First-principles data

HSE06 hybrid DFT gives a (100) slab of cubic Ag₃AsS₄ (P-43n, No. 218) (half a plane of Ag termination above 2 S, from the bulk band edges) a valence band maximum below the vacuum level of 5.94 eV.
HSE06 hybrid DFT predicts that a (010) slab of monoclinic AgInTeS (Cc, No. 9) (Ag termination above InTeS, from the bulk band edges) has a valence band maximum below the vacuum level of 5.79 eV.
HSE06 hybrid DFT gives the (010) surface of C2H5AgN2O5 (P21/c) (ending in Ag over O, from the bulk band edges) a valence band maximum below the vacuum level of 6.12 eV.
r2SCAN meta-GGA predicts that a (102) slab of tetragonal ordered Mg₀.₅Hg₀.₂₅Zn₀.₂₅S (I-42m, No. 121) (Mg₂HgZnS₄ termination above Mg₂HgZnS₄, from the bulk band edges) has a valence band maximum below the vacuum level of 6.46 eV.
HSE06 hybrid DFT gives a (001) slab of triclinic ordered AgCd₀.₅Zn₁.₅GaS₄ (P1, No. 1) (S termination above 2 Zn, from the bulk band edges) a valence band maximum below the vacuum level of 6.78 eV.
HSE06 hybrid DFT gives the (101) surface of Ga4SnSb2Se (I-42m) (ending in half a plane of Se over Ga, from the bulk band edges) a valence band maximum below the vacuum level of 5.01 eV.
As measured, GaN (P63mc) has an ionisation energy of 7.5 eV (p-type; sum of electron affinity and band gap). HSE06 hybrid DFT predicts that a (311) slab of rock salt GaN (half a plane of N termination above Ga, from the bulk band edges) has a valence band maximum below the vacuum level of 6.47 eV.
r2SCAN+U predicts that a (001) slab of monoclinic lanthanum manganese vanadium oxide La₂MnVO₆ (P2₁/c, No. 14) (La₂O₂ termination above 2 O, from the bulk band edges) has a valence band maximum below the vacuum level of 2.36 eV.
r2SCAN meta-GGA gives a (100) slab of triclinic CsB₉H₁₄ (P-1, No. 2) (H (out of BH) termination above 2 H (out of B₂H₅), half a plane of H, half a plane of H, B₂H₃ (out of B₂H₅), B, B (out of BH) and BH, from the bulk band edges) a valence band maximum below the vacuum level of 6.09 eV.
r2SCAN+rVV10 gives the (100) surface of Tl2Sn2S3 (C2/c) (ending in S over TlSn, from the bulk band edges) a valence band maximum below the vacuum level of 4.71 eV.
HSE06 hybrid DFT predicts that a (110) slab of titanite-type CaAlSiO₄F (Ca termination above O, from the bulk band edges) has a valence band maximum below the vacuum level of 5.35 eV.
HSE06 hybrid DFT predicts that the (100) surface of Sr5Sn2P6 (Pbam) (ending in half a plane of Sr over P, from the bulk band edges) has a valence band maximum below the vacuum level of 3.15 eV.
r2SCAN+rVV10 predicts that a (001) slab of orthorhombic cesium mercury bromide Cs₃HgBr₅ (Pnma, No. 62) (Br termination above Br and 2 Cs, from the bulk band edges) has a valence band maximum below the vacuum level of 6.73 eV.
HSE06 hybrid DFT predicts that the (001) surface of AgCuHgGeS4 (I-4) (ending in half a plane of AgCu over 2 S, from the bulk band edges) has a valence band maximum below the vacuum level of 5.44 eV.
r2SCAN+rVV10 predicts that a (121) slab of monoclinic barium gallium arsenide BaGa₂As₂ (P2₁/c, No. 14) (Ga termination above Ga and BaGaAs, from the bulk band edges) has a valence band maximum below the vacuum level of 4.04 eV.
r2SCAN meta-GGA gives the (101) surface of AgHg2AlS4 (I-42m) (ending in half a plane of Ag over S, from the bulk band edges) a valence band maximum below the vacuum level of 6.10 eV.